DFT results

## Co7Rh (space group Imm2)
r2SCAN meta-GGA results
magnetic moment per atom: 1.68 μB per atom

## TiMn2Se6 (space group P-3m1), at 1 GPa
HSE06 hybrid DFT results
magnetic moment per atom: 0.67 μB per atom

## VMo2Se4Te2 (space group P3m1)
rev-vdW-DF2 results
magnetic moment per atom: 0.09 μB per atom

## Ta3Ni (space group Pm-3n), on the lattice of Ta3Ru
DFT (PBEsol) results
magnetic moment per atom: 0.00 μB per atom

## Pd5Ni4 (space group Immm), spins ferromagnetic
DFT (PBEsol) results
magnetic moment per atom: 0.50 μB per atom

## TiReS4 (space group P-3m1), at 1 GPa
DFT-LDA results
magnetic moment per atom: 0.00 μB per atom

## LiMnAs (space group P4/nmm), -1% biaxial strain in the (100) plane
DFT (PBEsol) results
magnetic moment per atom: 0.00 μB per atom

## CrTeBr (space group R3m)
rVV10 results
magnetic moment per atom: 1.00 μB per atom

## Co5Al (space group P-62m)
r2SCAN meta-GGA results
magnetic moment per atom: 1.38 μB per atom

## Sr3V2Se7 (space group I4/mmm)
DFT (PBEsol) results
magnetic moment per atom: 0.19 μB per atom

## PtNi8 (space group I4/mmm)
DFT (PBEsol) results
magnetic moment per atom: 0.61 μB per atom

## SrIrRhO6 (space group P-31c)
DFT (PBEsol) results
magnetic moment per atom: 0.20 μB per atom

## FeCoB2 (space group Pmc21)
DFT (PBEsol) results
magnetic moment per atom: 0.25 μB per atom

## CrPt6Bi (space group P4/mmm)
DFT-LDA results
magnetic moment per atom: 0.42 μB per atom

## Mn2IrRh2PtAl2 (space group P-4m2), P-4m2 order with 100% unlike pairs
r2SCAN+rVV10 results
magnetic moment per atom: 1.14 μB per atom

## Ba2MnB2O6 (space group C2/m), spins alternating (010) planes
MS1 results
magnetic moment per atom: 0.00 μB per atom

## Ni7Mg (space group Fm-3m)
DFT (PBEsol) results
magnetic moment per atom: 0.37 μB per atom

## Cu2CrSiSe4 (space group Pmn21), +3.6% biaxial strain in the (100) plane
HSE06 hybrid DFT results
magnetic moment per atom: 0.50 μB per atom

## MoGa2SbO8 (space group Cmmm)
WC results
remark: not the ground state
magnetic moment per atom: 0.08 μB per atom

## Co3RuNi4Si4 (space group Pm)
r2SCAN meta-GGA results
magnetic moment per atom: 0.33 μB per atom

## Cs2UCl6 (space group P-3m1)
HSE06 hybrid DFT results
magnetic moment per atom: 0.22 μB per atom

## RePt2SSe5 (space group P3m1)
DFT-LDA results
magnetic moment per atom: 0.11 μB per atom

## NiRhF6 (space group P-31c)
r2SCAN meta-GGA results
magnetic moment per atom: 0.38 μB per atom

## RuAgCo (space group Pmm2), on the lattice of RuIrCo
r2SCAN meta-GGA results
magnetic moment per atom: 0.73 μB per atom